DFT results

- gaseous LaO, name: lanthanum monoxide: ωB97X-D3(BJ) distance between the lanthanum and oxygen atoms 1.899 Å
- gaseous LaOCl⁺, doublet, cation of: chlorooxolanthanum: ωB97X-D3(BJ) distance between the lanthanum and oxygen atoms 2.144 Å, distance between the lanthanum and chlorine atoms 2.487 Å, θ_Cl-La-O 109 degrees
- gaseous La(OiPr)3: PBE0-D3(BJ) R(La-O), central atom-ligand 2.140 Å, intrinsic atomic orbital charge on the central La 1.22 e, Bader partial charge on the La centre 2.14 e
- gaseous LaOF⁻, doublet, anion of: fluorooxolanthanum: ωB97X-D3(BJ) (remark: the ion may have a lower form) distance between the lanthanum and oxygen atoms 1.962 Å, distance between the lanthanum and fluorine atoms 2.248 Å, θ_F-La-O 111 degrees